Computed values

| crystal | symmetry | system | method | remark | E_vac − E_CBM [eV] | lab value |
|---|---|---|---|---|---|---|
| beta-gallium telluride | - | 2D sheet, 1 layer | PBE+D3(BJ) | - | 3.80 | - |
| NaCl-type thallium iodide | - | (0 0 1)-oriented surface, 7.1 Å film | PBE | - | 2.62 | TlI (Cmcm): electron affinity = 3 eV |
| ordered Sn0.5Ge0.5Te | P4/mmm, #123 | (1 1 0)-oriented surface, 15.3 Å film | HSE06 | doubtful: the step to a band edge, which was taken from another method's bands, may not hold here | 3.93 | - |
| YScInN3 | P3m1, #156 | (11-20)-oriented surface, 5.0 Å film | r2SCAN | - | 2.92 | - |